DFT results

We ran DFT-HSE06 on the V_S× defect (site 1 of 2) in Cu₂CdSnS₃Se (Cm, No. 8) (calculated in a cell of 32 atoms) and found that its computed largest spacing between adjacent energy levels near the Fermi level is 1.220 eV and its computed gap between the highest occupied and lowest unoccupied levels is 1.220 eV.
When ordered Cd₀.₂₅Zn₀.₇₅Te (Pmm2, No. 25) is calculated with CAM-B3LYP, the computed largest spacing between adjacent energy levels near the Fermi level is 4.492 eV and the computed gap between the highest occupied and lowest unoccupied levels is 4.492 eV.
We ran PET-OMAD-S (machine-learned potential) on YAg₂GaAl (P4/nmm, No. 129) and found that its cell volume per atom is 19 Å³ per atom.
When the Zn_Al defect (12-fold site) in G-phase Ti₆Ni₇Al₁₆ (site fraction 1/16) is calculated with DFT (LDA) (remark: doubtful: it includes the strain energy of another functional's geometry), the energy of substitution is 0.5 eV.
We ran DFT-PBEsol on a MoRu₄Co(11-20) slab (P-6m2, No. 187) (6.7 Å thin film) and found that its specific surface energy is 3.3 J m-2.
We ran DFT-PBEsol on a CaMgAu₄In₂(11-20) slab (R-3m, No. 166) (9.5 Å thin film) and found that its electron work function is 4.0 eV.
When a neutral Ti vacancy in Ba2TiMoO6 (Fm-3m) (40-atom cell, from the pure elements) is calculated with DFT-HSE06 (remark: doubtful: it includes the strain energy of another functional's geometry), the formation enthalpy is 4.1 eV.
We ran r²SCAN+D3(BJ) on NbW2S5Te (Cm) and found that its formation energy per atom is -0.9 eV atom⁻¹.
When the V_S× defect (site 1 of 5) in ordered PbS₀.₉Se₀.₁ (C2/m, No. 12) (calculated in a cell of 40 atoms) is calculated with DFT-HSE06, the computed largest spacing between adjacent energy levels near the Fermi level is 0.360 eV and the computed gap between the highest occupied and lowest unoccupied levels is 0.360 eV.
When the (11-20) surface of Au2AgZn (R-3m) (13.1 Å film) is calculated with vdW-DF-cx (remark: doubtful: it includes the strain energy of another functional's geometry), the specific surface energy is 1.5 J m-2.
We ran GAM on a RbCaCO₃F(11-20) slab (P-6m2, No. 187) (5.1 Å thin film) and found that its computed band gap Eg is 3.8 eV.
We ran DFT-PBEsol on Ca₆SeTeS₄ (C2, No. 5) and found that its cell volume per atom is 24 Å³ per atom.
We ran DFT-r2SCAN on YNiAlGa (Cmc21) and found that its average distance from Al to its 4 nearest neighbors is 2.492 Å.
We ran SCAN on a Rb₂PbO₃(110) slab (Pnma, No. 62) (7.9 Å thin film) (remark: doubtful: it includes the strain energy of another functional's geometry) and found that its specific surface energy is 0.5 J m-2.
We ran SOGGA on a LaNiRuGe₂(100) slab (I-4m2, No. 119) (12.2 Å thin film) and found that its density of states within about 0.2 eV of the Fermi energy is 0.509 states/eV per atom.
When MnCu2Zn6 (C2/m) is calculated with MACE-MPA-0 (machine-learned potential) (remark: not the ground state), the formation energy per atom is 0.0 eV atom⁻¹.
When Ba₂Au₆AgZn (C2/m, No. 12) is calculated with MACE-MPA-0 (machine-learned potential) (remark: doubtful), the Hill shear modulus is 8.47 GPa, the isotropic Young's modulus in the Voigt–Reuss–Hill (VRH) scheme is 24.05 GPa, the elastic constant C11 is 80.17 GPa, the elastic constant C12 is 42.90 GPa, the elastic constant C13 is 39.20 GPa and the elastic constant C33 is 57.10 GPa.
When the Ge_As defect in Mn₃As (P2₁/m, No. 11) (site fraction 1/8) is calculated with DFT-r2SCAN (remark: doubtful: the cells may be in different spin or electronic states, so their differences needn't come from the stated change), the density of states within about 0.4 eV of the Fermi energy is 0.465 states/eV per atom, the spin polarization P close to the Fermi level is -7.08 % and the net spin magnetisation per cell is 9.227 μB.
When the (100) surface of BaAuGe2 (Cmcm) (11.8 Å film) is calculated with DFT-PBEsol, the specific surface energy is 0.8 J m-2.
When Ti₂V₁₃W₁₂ (Cm, No. 8) (two solute atoms far from each other) is calculated with DFT-r2SCAN, the d_min(Ti–Ti) is 4.397 Å.
We ran mBEEF on BaMgAuZn (R3m, No. 160) and found that its density of states within about 0.2 eV of the Fermi energy is 0.505 states/eV per atom and its mean Fermi speed is 6.164 10⁵ m/s.
When V₂NiSi₂ (C2/m, No. 12) is calculated with DFT-r2SCAN, the cell parameter a is 9.252 Å, the b-axis length is 3.545 Å and the cell length c is 8.660 Å.
We ran DFT-r2SCAN on Pb₈SeSTe₆ (P-1, No. 2) (remark: doubtful: the result may have an error that comes from the set-up or the analysis) and found that its hole effective mass (harmonic mean over directions) is 0.134 m_e.
When the (0001) surface of CrRh3 (P63/mmc) (8.4 Å film) is calculated with PBEsol+SOC, the density of states within about 0.2 eV of the Fermi energy is 1.376 states/eV per atom, the highest spin magnetic moment among all atomic sites is 2.767 μB and the magnitude of the largest atomic orbital magnetic moment is 0.025 μB.
We ran DFT-PBEsol on SrZrPI (R3m) and found that its density of states within about 0.2 eV of the Fermi energy is 0.451 states/eV per atom and its mean Fermi speed is 1.967 10⁵ m/s.
When a BaHfS₃(001) slab (Pnma, No. 62) (10.4 Å thin film) is calculated with SG4 (remark: doubtful: the cells may differ in a second way, such as a distortion that only some of them made, so their differences needn't come from the stated change), the VBM depth below vacuum is 5.7 eV.
We ran DFT-r2SCAN on Al substituting for Ga in Ni2GaO4 (I41/amd) (1 in 4) and found that its cell parameter a is 5.778 Å, its cell length c is 8.156 Å, its average distance from the impurity site to the 4 nearest atoms is 1.801 Å and its volume change per atom is -0.899 %.
When Mg₈Ag₂In (Imm2, No. 44) is calculated with WC, the density of states within about 0.4 eV of the Fermi energy is 0.343 states/eV per atom.
When a U₂PN₂(11-20) slab (P-3m1, No. 164) (7.5 Å thin film) is calculated with DFT-r2SCAN, the magnetic moment per atom is 0.6 μB per atom.
When V₂ZnN (P6₃/mmc, No. 194) is calculated with DFT-r2SCAN, the cell parameter a is 2.869 Å, the cell length c is 12.92 Å, the theoretical density is 6.536 g/cc, the nearest-neighbor distance averaged over all atoms is 2.161 Å and the smallest interatomic separation is 1.975 Å.
We ran DFT-HSE06 on a Ra₂PdO₃(001) slab (Immm, No. 71) (13.5 Å thin film) (remark: doubtful: this k-mesh is coarse for a metal) and found that its VBM depth below vacuum is 2.9 eV.
When Nb2Mn3Ge (P63/mmc) is calculated with DFT-PBEsol, the elastic constant C13 is 148.3 GPa, the elastic constant C33 is 405.9 GPa, the elastic constant C44 is 92.89 GPa, the highest spin magnetic moment among all atomic sites is 1.037 μB, the Poisson's ratio (Voigt–Reuss–Hill average) is 0.315 and the aggregate compressional wave velocity VP is 6.397 km s⁻¹.